First-principles data

silicon (111), monolayer hydrogen-terminated (one H per top Si atom), after 0.9 H per nm² are replaced by chlorine, surface unit cell of 1.15 nm² by RPBE//r2SCAN+rVV10 (remark: r2SCAN+rVV10 missed its lab check on level shifts) → ΔV_vac relative to the unmodified surface, referenced to the bulk-like potential in the slab interior 0.20 eV
clean (100) surface of MgO following HCl adsorption to a coverage of 5.7 molecules/nm², surface unit cell of 1.41 nm² by HSE06//r2SCAN+rVV10 (remark: a rebuilt layer, which a real surface needn't reach) → ΔV_vac relative to the unmodified surface, referenced to the bulk-like potential in the slab interior 2.68 eV
initially bare amorphous Al2O3, after adsorbing 7.2 HF per nm², 1.11 nm² cell by r2SCAN+rVV10 (remark: a rebuilt layer, which a real surface needn't reach; one patch of a glass that a learned potential made) → ΔV_vac relative to the unmodified surface, referenced to the bulk-like potential in the slab interior 0.54 eV
fluorinated wurtzite ZnO(0001) (5.6 bridging F/nm²) after adsorption of 0.9 HF/nm², surface unit cell of 1.08 nm² by HSE06//r2SCAN+rVV10 (remark: a rebuilt layer, which a real surface needn't reach; the polar slab has an unscreened field) → ΔV_vac relative to the unmodified surface, referenced to the bulk-like potential in the slab interior -0.21 eV